HfRh2Ga (space group I4/mmm) by PET-OMat-S (machine-learned potential) -> C44 85.51 GPa, ν_VRH 0.328, aggregate compressional wave velocity V_P 4.857 km/s, speed of sound (shear waves, polycrystal) 2.459 km/s, elastic Debye temperature θ_D 328.5 K
GdScCu2O2Te2 (space group P4mm) by DFT-PBEsol -> C44 11.52 GPa, largest local spin magnetic moment μ_spin 6.818 Bohr magnetons, ν_VRH 0.357, aggregate compressional wave velocity V_P 4.028 km/s, speed of sound (shear waves, polycrystal) 1.899 km/s, elastic Debye temperature θ_D 245.8 K
Pb5Sn2S5Se2 (space group R3m) by DFT-PBEsol -> C44 50.80 GPa, ν_VRH 0.265, aggregate compressional wave velocity V_P 3.731 km/s, speed of sound (shear waves, polycrystal) 2.110 km/s, elastic Debye temperature θ_D 236.2 K
Li2PdGa (space group F-43m) by DFT-PBEsol -> C44 57.56 GPa, ν_VRH 0.319